wurtzite AlN in P63mc, Be on Al's site next to S on N's site, charge +1, spin 1/2, about Cs symmetry, nucleus: Al with 4 N at 1.87 to 1.90 Å, 1.9 Å from the atom with the most spin, mean of 2 alike
functional: hybrid DFT (HSE06)
remark: the isotropic part lacks core polarization
²⁷Al principal hyperfine constant A_ii (smallest in magnitude): -24.7 MHz
²⁷Al principal hyperfine constant A_ii (middle in magnitude): -28.0 MHz
aluminum-27 A-tensor principal value with the largest magnitude: -28.8 MHz